Computed values

G0W0@r2SCAN (with r2SCAN's spin-orbit coupling added) gives ordered Mg$_{0.5}$Cd$_{0.5}$SnP$_2$ (I$\bar{4}$2m, no. 121) a computed smallest direct gap from G0W0 with spin-orbit coupling of 1.19 eV and a smallest vertical gap minus band gap by single-shot GW including spin-orbit effects of 0.00 eV. G0W0@r2SCAN (with r2SCAN's spin-orbit coupling added) predicts that RbICl$_2$ (R$\bar{3}$m, no. 166) has a computed smallest direct gap from G0W0 with spin-orbit coupling of 4.90 eV and a smallest vertical gap minus band gap by single-shot GW including spin-orbit effects of 0.41 eV. G0W0@r2SCAN (with r2SCAN's spin-orbit coupling added) gives RbTlBi$_2$S$_4$ (R$\bar{3}$m, no. 166) a computed smallest direct gap from G0W0 with spin-orbit coupling of 1.04 eV and a smallest vertical gap minus band gap by single-shot GW including spin-orbit effects of 0.00 eV. G0W0@r2SCAN (with r2SCAN's spin-orbit coupling added) gives Tl2Te2Se (Pnma) a computed smallest direct gap from G0W0 with spin-orbit coupling of 1.15 eV and a smallest vertical gap minus band gap by single-shot GW including spin-orbit effects of 0.17 eV.